Simulation summary

TlLi₂ICl₂ (I4̄2m)
functional: DFT-LDA
effective mass of electrons: 0.48 mₑ

SiH₂Br₂ (C2/c), at p = 2 GPa
functional: HISS
effective mass of electrons: 0.61 mₑ

MnCsBr₃ (P6₃/mmc), biaxially strained by -2% in the (0001) plane
functional: r²SCAN
remark: not the ground state
effective mass of electrons: 1.41 mₑ

Sn₃O₄ (P2₁/c)
functional: r2SCAN+rVV10
effective mass of electrons: 0.52 mₑ

double perovskite YBa₂SbO₆
functional: r²SCAN
effective mass of electrons: 0.43 mₑ

VAu₃S₃Te (R3m)
functional: DFT-LDA
remark: doubtful
effective mass of electrons: 1.77 mₑ

C₃H₆N₁₀O₃ (P1)
functional: r2SCAN+D3(BJ)
remark: doubtful
effective mass of electrons: 6.09 mₑ

PdSr₂H₄ (I4/mmm)
functional: r²SCAN
effective mass of electrons: 0.43 mₑ